SnPbZrTiO6 (space group Pmm2) was studied in DFT (PBE) (remark: doubtful: it includes the strain energy of another functional's geometry), where its E_f equals -2.4 eV per atom.
Within DFT (r2SCAN), Sr3Ir2O7 (space group No. 68) (-1% strain applied along the [100] axis) (remark: doubtful) is found to have a density of electronic states g(E) within roughly 0.4 eV on either side of the Fermi level of 0.513 states/eV per atom.
Within DFT (PBEsol), TiCuAl2 (space group P4/mmm) is found to have a mass density of 4.797 g/cc, a mean nearest-neighbour (NN) spacing of 2.705 Å, a unit-cell parameter a of 3.915 Å, a lattice parameter c of 3.734 Å and a mean Ti-site bond distance (CN = 8) of 2.705 Å.
Within DFT (PBE), Zr3P2S3 (space group P-62m) (-1% uniaxial strain along [0001]) is found to have a V/N of 20 Å^3/atom.